Crystal & Symmetry & System & Functional & Remark & Result \\
\hline
4H-silicon carbide & P6_3mc & (B_C–As_Si) defect complex, on the quasi-cubic site of C and the quasi-cubic site of Si, net spin 1 μB at charge +1 and 0 μB at charge 0 & r²SCAN & one charge would lose its carrier to a band; such values missed their lab check & energy released on relaxing charge state +1 from the equilibrium geometry of charge state 0 to its own 0.13 eV; dimensionless Huang–Rhys coupling constant S for the defect relaxing in charge state +1 from its charge 0 geometry 1.6; effective vibrational quantum ħΩ at charge +1 along the generalized coordinate Q between charge states +1 and 0 44 meV; energy released on relaxing charge state 0 from the equilibrium geometry of charge state +1 to its own 0.19 eV; dimensionless Huang–Rhys coupling constant S for the defect relaxing in charge state 0 from its charge +1 geometry 2.3; effective vibrational quantum ħΩ at charge 0 along the generalized coordinate Q between charge states +1 and 0 66 meV \\
sapphire (aluminum oxide) & - & Te_O center, net magnetization 1 μB (q = -1), 0 μB (q = -2) & HISS & one charge is never the lowest (negative U); such values missed their lab check & energy released on relaxing charge state -1 from the equilibrium geometry of charge state -2 to its own 2.00 eV; dimensionless Huang–Rhys coupling constant S for the defect relaxing in charge state -1 from its charge -2 geometry 29; effective vibrational quantum ħΩ at charge -1 along the generalized coordinate Q between charge states -1 and -2 63 meV; energy released on relaxing charge state -2 from the equilibrium geometry of charge state -1 to its own 1.84 eV; dimensionless Huang–Rhys coupling constant S for the defect relaxing in charge state -2 from its charge -1 geometry 25; effective vibrational quantum ħΩ at charge -2 along the generalized coordinate Q between charge states -1 and -2 66 meV \\
monoclinic hafnia & - & (Lu_Hf–F_O) defect complex, O site with Hf coordination number 3 and average bond distance 2.08 Å, supercell moment 0 μB for charge 0, 1 μB for charge -1 & r²SCAN & depends on the cell's size; one charge would lose its carrier to a band; such values missed their lab check & energy released on relaxing charge state 0 from the equilibrium geometry of charge state -1 to its own 0.82 eV; dimensionless Huang–Rhys coupling constant S for the defect relaxing in charge state 0 from its charge -1 geometry 19; effective vibrational quantum ħΩ at charge 0 along the generalized coordinate Q between charge states 0 and -1 33 meV; effective vibrational quantum ħΩ at charge -1 along the generalized coordinate Q between charge states 0 and -1 22 meV \\